When Ga₃AlP₄ (P-4m2) (in the Ga₃AlAs₄ lattice) is calculated with PBE, the elastic constant C33 is 85.26 GPa, the elastic constant C44 is 50.06 GPa, the Poisson's ratio (Hill average) is 0.116, the longitudinal speed of sound in a polycrystal is 5.589 km/s, the transverse speed of sound in a polycrystal is 3.684 km/s and the elastic Debye temperature is 418.1 K. We ran PBE on Ba₂OsH₆ (Fm-3m) and found that its calculated smallest direct gap is 2.212 eV. When a free-standing 2D crystal of gallium telluride (GaTe) (biaxial strain ε∥ = +2%) is calculated with PBE, the electron affinity is 3.82 eV. We ran HSE06 on H2NiO2 (P-3m1) and found that its calculated band gap is 4.64 eV. As measured, H2NiO2 (P-3m1) has an optical gap of 3.7 eV (approximate, p-type, discharged electrode material, optical absorption). We ran PBEsol on AgCu (P4/mmm) and found that its energy of formation is 0.10 eV per atom. We ran RPBE on SmLa (R-3m) and found that its net moment is 3.43 μB per atom. We ran PBEsol on GeBiSbTe₄ (I-4m2) and found that its energy of formation is -0.03 eV per atom. We ran PBE on Ge₃Si (P6₃mc) and found that its lattice constant a is 4.006 Å, its lattice constant c is 13.13 Å, its density is 4.477 g/cm³ and its mean distance to the nearest neighbour is 2.436 Å.